Compound; Space group; Method; Total magnetic moment per atom [Bohr magnetons per atom]
zircon-type scandium phosphate; -; r2SCAN; 0.00
Al2HfO5; Cmcm; r2SCAN; 0.00
Sr2Ga; C2/m, monoclinic; optB86b-vdW; 0.00
U2RuC2; I4/mmm, tetragonal; r2SCAN; 0.00